Computed values

| Formula | Case | Functional | Remark | Shortest bond length Ir-Ir [Å] | Longest bond length Ir-Ir [Å] | Bond length Ir-Cu (to the adsorbate) [Å] |
|---|---|---|---|---|---|---|
| clean Ir(111) surface | surface Ir atom (bonded to 9 Ir, and to Cu of the adsorbate; level with the adsorbate-free surface's top heavy atom; one of 3 alike) beside the adsorbed product of the step Cu(acac)2 → Cu(acac)* + acac*, areal coverage of 0.98 per square nanometer | r2SCAN+rVV10 | the product may have lower forms | 2.66 | 2.72 | 2.66 |